The (11-3) surface of La2MgIrO6 in P21/c (ending in O over 3 O, from the bulk band edges) was studied in DFT (r2SCAN), where its electron affinity equals 4.2 eV.